Calculated properties

compound; space group; functional; elastic constant C44 [GPa]; Poisson's ratio (Hill average); longitudinal speed of sound in a polycrystal [km/s]; transverse speed of sound in a polycrystal [km/s]; elastic Debye temperature [K]
CuPdSr2As2; P-6m2; PET-MAD-S 1.6 (machine-learned potential); 32.86; 0.271; 4.314; 2.418; 281.5